Sr2HfSnO6 (space group I4/m); PBEsol (remark: doubtful); hole effective mass m$_{h}$* harmonically averaged over directions 2.078 m_0
Zn$_{2}$PI (space group #156); PBE+D3(BJ); crystal density 4.748 g/cm^3; nearest-neighbor distance averaged over all atoms 2.407 Å; a 4.041 Å; lattice parameter c 7.136 Å; mean distance between the Zn site and its first-shell neighbors 2.317 Å